When HgZn4Se2S2Te in Pm is calculated with optB88-vdW (remark: doubtful: it includes the strain energy of another functional's geometry), the energy of mixing from HgZn4Se4Te and HgZn4S4Te in the R3m structure is 4.458 meV/atom.
We ran optPBE-vdW on Cr on the Fe site (CrFe) in intermetallic FeNi$_6$Ag in P4/mmm, tetragonal (substitution level 1/4) and found that its largest spin moment on one atom is 2.773 μB.
When a (110)-oriented intermetallic Fe$_3$CoNi surface in P4mm, tetragonal (slab thickness = 6.9 Å) is calculated with SevenNet-0 (machine-learned potential), the surface energy is 1.96 J/m2.
When Sc$_6$GeS$_5$ in C2/m, monoclinic is calculated with optB86b-vdW, the density of states within about 0.4 eV of the Fermi level is 0.464 states/eV per atom.
When a (110)-oriented intermetallic CoNiCu surface in P4mm, tetragonal (slab thickness = 6.9 Å) is calculated with HISS, the density of states within about 0.2 eV of the Fermi level is 0.230 states/eV per atom, the spin polarisation near the Fermi level is -1.78 % and the largest spin moment on one atom is 2.298 μB.
When intermetallic MnGa$_3$ in P4$_2$/mnm, tetragonal is calculated with PBEsol, the bulk modulus is 111 GPa.
We ran PBEsol on the zirconium zinc antimonide Zr$_6$ZnSb$_2$ in P$\bar{6}$2m, hexagonal and found that its lowest optical phonon at the zone centre (negative if imaginary) is 98.46 cm⁻¹.
When a (10$\bar{1}$1)-oriented intermetallic Y$_2$Hf$_2$Ir$_3$ surface in R$\bar{3}$m, rhombohedral (slab thickness = 7.8 Å) is calculated with PBEsol, the work function is 3.31 eV.
We ran PBEsol on TiCo2Ni in P4/mmm and found that its density of states within about 0.4 eV of the Fermi level is 0.993 states/eV per atom, its spin polarisation near the Fermi level is -42.18 % and its largest spin moment on one atom is 0.887 μB.
We ran PBEsol on a neutral Cd vacancy (VCd) (site 2 of 3) in ordered Cd$_{0.875}$Hg$_{0.125}$S$_{0.25}$Se$_{0.75}$ in P3m1, trigonal (32-atom host supercell, chemical potentials taken from the elemental phases) and found that its formation energy is 3.32 eV.
When a (010)-oriented intermetallic V$_3$Al surface in Cmmm, orthorhombic (slab thickness = 6.4 Å) is calculated with HSE06, the density of states within about 0.2 eV of the Fermi level is 0.618 states/eV per atom.
When a (010)-oriented FrAsH surface in C2/m, monoclinic (slab thickness = 5.7 Å) is calculated with HSEsol (remark: doubtful: it includes the strain energy of another functional's geometry), the surface energy is 0.24 J/m2.